DFT results

r2SCAN+rVV10 gives an antipolar Pbca Hf0.5Zr0.5O2 (010) slab in vacuum (6 cation layers) (bare slab biaxially strained by +1.5%, Hf and Zr on alternating cation planes, indices based on a 10.0 × 5.2 × 5.1 Å unit cell) (remark: not checked against measurements) a ⟨d_bond⟩ in cation layer 1 from the higher-E_vac face of 2.055 Å, a ⟨d_bond⟩ in cation layer 2 from the higher-E_vac face of 2.146 Å, a ⟨d_bond⟩ in cation layer 3 from the higher-E_vac face of 2.152 Å, a ⟨d_bond⟩ in cation layer 4 from the higher-E_vac face of 2.152 Å, a ⟨d_bond⟩ in cation layer 5 from the higher-E_vac face of 2.142 Å and a ⟨d_bond⟩ in cation layer 6 from the higher-E_vac face of 2.063 Å.
r2SCAN+rVV10 predicts that a free-standing (111) film of 5 cation layers cut from monoclinic (P21/c) ZrO2 (1×2 cell, bare) (remark: not checked against measurements) has a mean nearest-neighbor cation–anion distance in cation layer 1 from the surface (two-face average) of 2.115 Å, a mean nearest-neighbor cation–anion distance in cation layer 2 from the surface (two-face average) of 2.139 Å and a mean nearest-neighbor cation–anion distance in cation layer 3 from the surface (two-face average) of 2.140 Å.
r2SCAN+rVV10 predicts that a free-standing (100) film of 8 cation layers cut from monoclinic (P21/c) HfO2 (bare) (remark: not checked against measurements) has a mean nearest-neighbor cation–anion distance in cation layer 1 from the surface (two-face average) of 2.074 Å, a mean nearest-neighbor cation–anion distance in cation layer 2 from the surface (two-face average) of 2.121 Å, a mean nearest-neighbor cation–anion distance in cation layer 3 from the surface (two-face average) of 2.126 Å and a mean nearest-neighbor cation–anion distance in cation layer 4 from the surface (two-face average) of 2.125 Å.
r2SCAN+rVV10 gives a (10-10) slab in vacuum with 6 cation layers cleaved from bulk wurtzite GaN (space group P6_3mc) ((2×1) cell, 3 HF(ads)/33 Å² on each side) (remark: not checked against measurements) a mean nearest-neighbor cation–anion distance in cation layer 1 from the surface (two-face average) of 1.915 Å, a mean nearest-neighbor cation–anion distance in cation layer 2 from the surface (two-face average) of 1.948 Å and a mean nearest-neighbor cation–anion distance in cation layer 3 from the surface (two-face average) of 1.948 Å.
r2SCAN+rVV10 gives an unsupported 4-cation-layer slab model of the rutile (P42/mnm) TiO2 (110) surface ((2×1) cell, 4 HF(ads)/38 Å² on each side) (remark: not checked against measurements) a mean nearest-neighbor cation–anion distance in cation layer 1 from the surface (two-face average) of 1.935 Å and a mean nearest-neighbor cation–anion distance in cation layer 2 from the surface (two-face average) of 1.951 Å.